DFT results

| Compound | Space group | System | Functional | n-type N_v*K* at 300 K and a carrier density of 10²⁰ cm⁻³ | Thermoelectric power factor (PF) anisotropy ratio, best/worst axis, with electron doping optimized for the best axis (T = 300 K) | Complexity factor (p-type, 10²⁰ carriers/cm³, 300 K) | p-type PF_best/PF_worst at 300 K and the optimal doping for the best axis |
|---|---|---|---|---|---|---|---|
| CsCaBi | P4/nmm | temperature: 300, doping: 20 | r2SCAN meta-GGA | 0.9 | 1.2 | 1.3 | 1.9 |
| RaCu4SnSe4 | Amm2 | temperature: 300, doping: 20 | r2SCAN meta-GGA | 2.7 | 3.8 | 3.0 | 6.4 |